At the r²SCAN level, LaCo<sub>2</sub>As<sub>2</sub> (space group #139) shows a K<sub>0</sub> of 101 GPa.

At the r²SCAN level, Ti6NiAs2 (space group P-62m) shows a K<sub>0</sub> of 149 GPa.